Calculated properties

Q: What does r²SCAN+U give for NiO<sub>2</sub>Pt (R-3m)?
A: The magnetization is 0.28 T and the DOS spin polarization at E<sub>F</sub> is 79 %.

Task: estimate the DFT (r2SCAN) result for InSc<sub>2</sub>Zn<sub>2</sub> (P4/mbm).
Answer: D(E<sub>F</sub>) 0.55 per eV per atom

Q: What does DFT (r2SCAN) give for Pd<sub>5</sub>PtSc<sub>2</sub> (Pbam)?
A: The Sc 3d PDOS at E<sub>F</sub> (states/eV/Sc atom) is 0.38, the Pd 4d PDOS at E<sub>F</sub> (states/eV/Pd atom) is 0.52 and the Pt 5d PDOS at E<sub>F</sub> (states/eV/Pt atom) is 0.70.

Q: What does DFT (r2SCAN) give for AsCu<sub>5</sub>Pt<sub>6</sub> (Immm)?
A: The 11 component of the elastic stiffness tensor in Voigt notation is 278 GPa, the 12 component of the elastic stiffness tensor in Voigt notation is 182 GPa, the 13 component of the elastic stiffness tensor in Voigt notation is 175 GPa, the 22 component of the elastic stiffness tensor in Voigt notation is 233 GPa, the 23 component of the elastic stiffness tensor in Voigt notation is 185 GPa and the 33 component of the elastic stiffness tensor in Voigt notation is 277 GPa.

Task: estimate the r²SCAN+rVV10 result for Cl<sub>8</sub>Cu<sub>2</sub>TcTl (P-1).
Answer: spacing between the uppermost valence band and the next one of like spin 0.22 eV

Q: What does DFT (r2SCAN) give for Fe2Pd5Au5 (C2/m)?
A: The cell volume per atom is 15.6 Å^3/atom.

Task: estimate the r²SCAN+rVV10 result for C<sub>14</sub>H<sub>18</sub>Cl<sub>2</sub>N<sub>2</sub>O<sub>2</sub>Pd (P2<sub>1</sub>/c).
Answer: nitrogen electric field gradient (V<sub>zz</sub>) -3.73 ×10²¹ V/m², EFG asymmetry parameter η at the N site 0.78, abs(C<sub>Q</sub>) for N 1.85 MHz, frequency of the uppermost N NQR line 1.74 MHz, oxygen electric field gradient (V<sub>zz</sub>) 17.3 ×10²¹ V/m² and EFG asymmetry parameter η at the O site 0.75

Q: What does DFT (r2SCAN) give for Mg2Pt4CuSi3 (P-4m2)?
A: The interband contribution to ε<sub>2</sub> at 3 eV is 8.7 and the interband contribution to ε<sub>2</sub> at 5 eV is 7.0.

Q: What does r²SCAN+rVV10 give for Tl3PbBr5 (P41)?
A: The dE_g/dP is -114 meV/GPa, the calculated change in band gap per unit volumetric strain is 2.64 eV, the calculated derivative of the smallest direct gap with respect to ln V is 2.53 eV and the modulus of hydrostatic compression is 23.1 GPa.

Task: estimate the DFT (r2SCAN) result for NiPd<sub>3</sub>Sb<sub>8</sub> (R-3).
Answer: avg. Bader charge (Ni) -0.25 e, avg. Bader charge (Pd) -0.54 e and avg. Bader charge (Sb) 0.23 e

Task: estimate the DFT (r2SCAN) result for AgGe<sub>3</sub>Y<sub>2</sub> (Fmmm).
Answer: real dielectric function ε<sub>1</sub>(633 nm) 5.0 and Im(ε) at 633 nm 24

Q: What does DFT (r2SCAN) give for Ag<sub>12</sub>Au<sub>3</sub>Ga (P4/mmm)?
A: The R(450 nm) is 81 %, the R(550 nm) is 89 %, the R(633 nm) is 89 % and the R(650 nm) is 89 %.

Q: What does DFT (r2SCAN) give for CuHfNi (Cmmm)?
A: The interband contribution to ε<sub>2</sub> at 3 eV is 21 and the interband contribution to ε<sub>2</sub> at 5 eV is 11.

Task: estimate the DFT (r2SCAN) result for TiMnFeSi (F-43m).
Answer: avg. Bader charge (Ti) 1.27 e, avg. Bader charge (Mn) -0.25 e, avg. Bader charge (Fe) -0.60 e and avg. Bader charge (Si) -0.42 e

Q: What does DFT (r2SCAN) give for Cd<sub>2</sub>Cs<sub>3</sub>F<sub>9</sub>Pb (P-3m1)?
A: The electron effective mass in the ab plane is 0.53 m₀ and the electron effective mass m<sub>e</sub>* along the c direction is 0.70 m₀.

Task: estimate the DFT (r2SCAN) result for BaIn<sub>4</sub>Pd (Pmma).
Answer: ħω_p (intraband, unscreened) 4.09 eV, smallest principal Drude plasma energy ħω_p 3.66 eV, energy of the lowest plasmon mode 10.89 eV, LSPR quality factor −ε′/ε″ (λ = 633 nm) 0.32, α<sub>s</sub> (opaque sample) 35 % and light transmittance τ<sub>v</sub> of a 10 nm layer 18 %